First-principles data

Ta8Ni15Pt8 (P-4m2), no spin
functional: r2SCAN
V/N: 13.6 Å^3/atom

CsNi₃Ge₄ (R3̄m), no spin
functional: r2SCAN+rVV10
V/N: 19.1 Å^3/atom

SrWO₄ (Cmc2₁)
functional: r2SCAN
V/N: 13.5 Å^3/atom

VCo₂Zn (Fm3̄m)
functional: r2SCAN
V/N: 11.7 Å^3/atom

Ca₃MoO₆ (R3̄c)
functional: r2SCAN+U
V/N: 13.5 Å^3/atom

Zr3Si2C2 (P-3m1)
functional: PBEsol
V/N: 15.5 Å^3/atom

Ti₄MoN₄ (I4/m)
functional: r2SCAN
V/N: 10.4 Å^3/atom

GeMoO₅ (C2/c)
functional: r2SCAN+U
V/N: 13.6 Å^3/atom